Simulation summary

According to r2SCAN+rVV10, Cl₉Nb₃Rb₂ (C2/m, monoclinic) has a Rb 4p orbital occupancy per atom of 6.0, a normalized first moment of the occupied Rb 4p projected density of states about the VBM of -10.75 eV, a Nb 4d orbital occupancy per atom of 3.8, a normalized first moment of the occupied Nb 4d projected density of states about the VBM of -3.08 eV, a Cl 3p orbital occupancy per atom of 5.4 and a normalized first moment of the occupied Cl 3p projected density of states about the VBM of -4.20 eV.